DFT results

Formula, Space group, System, Theory, Remark, Isotropic ¹³C hyperfine coupling a [MHz], Axial ¹³C hyperfine coupling b (A∥ = a + 2b) [MHz], Net spin on the atom (in its Voronoi cell) [electrons], Net s spin on the atom (in its PAW sphere) [electrons], Net p spin on the atom (in its PAW sphere) [electrons]
3C-silicon carbide, "F-43m, cubic", "complex of B at the Si position and B at the Si position, 3C polytype, charge -1, spin 1/2, about Cs symmetry, nucleus: C with 4 Si at 1.88 to 1.90 Å, 2.96 Å from the atom with the most spin, mean of 2 alike", HSE06 hybrid DFT, -, 15.0, 3.92, 0.036, 0.003, 0.020
cubic diamond (carbon), -, "Y substitutional, charge +2, spin 3/2, about C3v symmetry, nucleus: C with 4 C at 1.51 to 1.57 Å and 1 Y at 2.39 Å, 1.51 Å from the atom with the most spin, mean of 3 alike", HSE06 hybrid DFT, the ground state is unsure, -4.51, 0.86, 0.008, -0.002, -0.004